Computed values

HSE06 run on GeCO4 (C2, No. 5) finished: calculated band gap = 4.5 eV
HSE03 run on Mg4As2O9 (P-3), at 8 GPa finished: calculated band gap = 3.1 eV